First-principles data

ordered In0.75Ga0.25N in R-3m by GFN1-xTB (tight binding) -> volume 13.4 Å^3/atom
ScInSe2 in R-3m by GGA-PBEsol -> volume 24.2 Å^3/atom